{"compound": "CClSb", "space_group": "I4mm, No. 107", "system": "external pressure of 1.5 GPa", "method": "MS2", "hole effective mass mh* harmonically averaged over directions [mₑ]": 0.982}
{"compound": "BiO2", "space_group": "C2/c", "method": "optB88-vdW", "hole effective mass mh* harmonically averaged over directions [mₑ]": 2.017}
{"compound": "Sb2STe2", "space_group": "R-3m, No. 166", "method": "r2SCAN", "remark": "doubtful: it includes the strain energy of another functional's geometry", "formation energy [eV atom⁻¹]": -0.18}
{"compound": "In8Al2N8BiSb", "space_group": "Pm, No. 6", "method": "r2SCAN", "crystallographic density Dx [g/cm^3]": 6.552, "nearest-neighbor distance averaged over all atoms [Å]": 2.151, "unit cell dimension a [Å]": 6.307, "b-axis length [Å]": 3.657, "c-axis lattice parameter [Å]": 15.69, "β angle of the conventional unit cell [°]": 97.53}
{"compound": "WAg", "space_group": "Pm-3m, No. 221", "system": "external pressure of 6 GPa", "method": "EAM (force field)", "remark": "without LO-TO splitting", "maximum zone-center phonon frequency (no LO-TO splitting) [cm⁻¹]": 200}
{"compound": "Zr2Nb3CrN6", "space_group": "P3m1, No. 156", "system": "(0001)-layered antiferromagnetic order", "method": "HSE03", "net spin moment [Bohr magnetons per atom]": 0.00}
{"compound": "CdCu2I4", "space_group": "I-42m", "method": "DD-PBE0", "calculated band gap [eV]": 2.73}
{"compound": "tetragonal caesium lead bromide", "system": "-3% uniaxial deformation along [100], cell otherwise fixed", "method": "r²SCANh", "calculated band gap [eV]": 2.61}
{"compound": "InGa3Al3As7", "space_group": "R3m", "system": "-1.5% biaxial strain in the (0001) plane", "method": "r²SCAN+D4", "calculated smallest direct gap [eV]": 0.969}
{"compound": "LiY2Cu2", "space_group": "P4/mbm", "method": "PBEsol", "formation energy [eV atom⁻¹]": -0.14}
{"compound": "Nb5Te2", "space_group": "I4/mmm", "method": "mBEEF", "remark": "doubtful: it includes the strain energy of another functional's geometry", "formation energy [eV atom⁻¹]": -0.25}
{"compound": "krypton", "space_group": "Fm-3m, No. 225", "method": "r²SCAN+D3(BJ)", "volume per atom [A^3/atom]": 46.3}
{"compound": "Mo2AlCo5", "space_group": "Amm2, No. 38", "method": "SevenNet-l3i5 (machine-learned potential)", "lowest zone-center optical phonon frequency (negative if imaginary) [cm⁻¹]": 45.37}
{"compound": "2H-tungsten(IV) sulfide", "system": "applied [11-20]–[1-100] shear of +3.6%", "method": "rVV10", "calculated smallest direct gap [eV]": 1.720, "measured": "unstrained WS2 (P63/mmc): smallest direct gap = 2.0 eV (300 K, A exciton transition energy, exciton binding not added)"}
{"compound": "rosiaite (lead metaantimonate)", "method": "PBEsol", "unit cell dimension a [Å]": 5.334, "c-axis lattice parameter [Å]": 5.366, "crystallographic density Dx [g/cm^3]": 6.866, "nearest-neighbor distance averaged over all atoms [Å]": 2.070, "shortest bond length from Pb to its first coordination sphere [Å]": 2.555, "distance from Pb to its farthest first-shell neighbor [Å]": 2.555, "measured": "a = 5.298, c = 5.375 Å (hexagonal, X-ray diffraction)"}
{"compound": "Ag2ZnSiSSe3", "space_group": "Cm, No. 8", "method": "PBEsol", "lowest zone-center optical phonon frequency (negative if imaginary) [cm⁻¹]": 38.47}
{"compound": "Zr3HfCN3", "space_group": "P4/mmm, No. 123", "method": "PET-OMat-S (machine-learned potential)", "volume per atom [A^3/atom]": 12.2}
{"compound": "YRu2GeP", "space_group": "I4mm, No. 107", "method": "r2SCAN", "volume per atom [A^3/atom]": 16.5}
{"compound": "MoCo2Ni", "space_group": "I-4m2", "method": "r2SCAN", "crystallographic density Dx [g/cm^3]": 9.666, "nearest-neighbor distance averaged over all atoms [Å]": 2.542, "unit cell dimension a [Å]": 3.595, "c-axis lattice parameter [Å]": 7.245, "average Mo-site bond length (12 nearest neighbors) [Å]": 2.548}
{"compound": "Ag2Zn2AlGaSe6", "space_group": "P1", "system": "-3% uniaxial strain along [010]", "method": "PBEsol", "remark": "doubtful: the gap is so narrow that the bands may be inverted", "CBM effective mass [mₑ]": 0.07}
{"compound": "lead niobate", "space_group": "Pmma, No. 51", "system": "fixed BaNb2O6 cell", "method": "HSE06", "calculated band gap [eV]": 3.08}
{"compound": "CrNi6Pb", "space_group": "P4/mmm, No. 123", "method": "MS0", "DOS near EF (about ±0.2 eV) [states/eV per atom]": 0.722, "spin polarisation of the electronic states near the Fermi level [%]": 7.53, "highest spin magnetic moment among all atomic sites [μ_B]": 2.461}
{"compound": "elemental bromine", "space_group": "Cmce, No. 64", "method": "HSE06+D3", "calculated smallest direct gap [eV]": 2.932}
{"compound": "Pr2Ti2O5S2", "space_group": "I4/mmm, No. 139", "method": "mBEEF", "highest spin magnetic moment among all atomic sites [μ_B]": 1.917}